Crystal, Symmetry, Method, Result
CuZn6Ga intermetallic, P4/mmm, DFT-r2SCAN, calculated energy band gap 0.00 eV
Yb5Ag3 intermetallic, I4/mcm, DFT-r2SCAN, average Bader charge of Yb 1.04 e; average Bader charge of Ag -1.73 e